Simulation summary

compound  space group  functional  result
HgIn4As4Se  R3m  HSE06 + spin-orbit coupling  conduction-band effective mass along the lightest axis 0.027 m_e; electron effective mass along the heaviest direction 0.033 m_e; electron density-of-states effective mass 0.025 m_e; Nc at 300 K 1e+17 per cm³; effective hole mass 0.34 m_e; mh* in the lightest direction 0.25 m_e
LaOSe2V  C2/m, #12  DFT-HSE06  conduction-band effective mass along the lightest axis 1.5 m_e; electron effective mass along the heaviest direction 39 m_e; electron density-of-states effective mass 4.3 m_e; Nc at 300 K 2.2e+20 per cm³; effective hole mass 0.37 m_e; mh* in the lightest direction 0.23 m_e
Ge3SnTe4  R3m, #160  HSE06 + spin-orbit coupling  conduction-band effective mass along the lightest axis 0.13 m_e; electron effective mass along the heaviest direction 0.28 m_e; electron density-of-states effective mass 0.19 m_e; Nc at 300 K 2.1e+18 per cm³; effective hole mass 0.11 m_e; mh* in the lightest direction 0.087 m_e
tetragonal CoSe  -  DFT-HSE06  conduction-band effective mass along the lightest axis 1.2 m_e; electron effective mass along the heaviest direction 4.4 m_e; electron density-of-states effective mass 2.8 m_e; Nc at 300 K 1.2e+20 per cm³; effective hole mass 0.25 m_e; mh* in the lightest direction 0.22 m_e
Ag2BeSnTe4  I-42m, #121  HSE06 + spin-orbit coupling  conduction-band effective mass along the lightest axis 0.19 m_e; electron effective mass along the heaviest direction 0.53 m_e; electron density-of-states effective mass 0.44 m_e; Nc at 300 K 7.4e+18 per cm³
IrMg3O6  R-3, #148  DFT-HSE06  conduction-band effective mass along the lightest axis 2.4 m_e; electron effective mass along the heaviest direction 2.5 m_e; electron density-of-states effective mass 4.5 m_e; Nc at 300 K 2.4e+20 per cm³; effective hole mass 3.4 m_e; mh* in the lightest direction 2.9 m_e
3R-TaSe2  R3m  DFT-HSE06  conduction-band effective mass along the lightest axis 1.4 m_e; electron effective mass along the heaviest direction 8.3 m_e; electron density-of-states effective mass 3.6 m_e; Nc at 300 K 1.7e+20 per cm³; effective hole mass 1.2 m_e; mh* in the lightest direction 0.90 m_e
AgCuGeHgSe4  I-4, #82  HSE06 + spin-orbit coupling  conduction-band effective mass along the lightest axis 0.062 m_e; electron effective mass along the heaviest direction 0.067 m_e; electron density-of-states effective mass 0.056 m_e; Nc at 300 K 3.4e+17 per cm³; effective hole mass 0.67 m_e; mh* in the lightest direction 0.62 m_e